an M-phase (P21/c) HfO2 (-111) film with 6 layers of metal ions and vacuum on both sides (with 2 H2O taken up on each face per 44 Å² cell) was studied in r2SCAN+rVV10 (remark: not checked against measurements), where its mean cation q_Bader (cation layer 1 from the surface, two-face average) equals 2.65 e, its mean cation q_Bader (cation layer 2 from the surface, two-face average) equals 2.66 e and its mean cation q_Bader (cation layer 3 from the surface, two-face average) equals 2.65 e.
Within r2SCAN+rVV10, an M-phase (P21/c) Hf0.5Zr0.5O2 (100) film with 6 layers of metal ions and vacuum on both sides (Hf and Zr in alternate planes, with 1 × (O replaced by 2 F) on each face per 27 Å² cell) (remark: not checked against measurements) is found to have a mean cation q_Bader (cation layer 1 from the surface, two-face average) of 2.66 e, a mean cation q_Bader (cation layer 2 from the surface, two-face average) of 2.66 e and a mean cation q_Bader (cation layer 3 from the surface, two-face average) of 2.66 e.